Calculated properties

Q: What does optB88-vdW give for NbMoCN (R3m)?
A: The DOS within ~0.2 eV of E_F is 0.400 states/eV per atom and the Fermi velocity averaged over the Fermi surface is 5.114 10⁵ m/s.

Q: What does DFT-PBEsol give for TaNbS5 (Amm2)?
A: The DOS within ~0.2 eV of E_F is 0.558 states/eV per atom.

Task: estimate the revTPSS result for AlB2-type YSi₂ (same cell size and shape as YGa₂).
Answer: DOS within ~0.2 eV of E_F 0.597 states/eV per atom and Fermi velocity averaged over the Fermi surface 6.920 10⁵ m/s

Task: estimate the DFT-PBEsol result for TiSi (Fm3̄m).
Answer: DOS within ~0.2 eV of E_F 0.301 states/eV per atom and Fermi velocity averaged over the Fermi surface 3.494 10⁵ m/s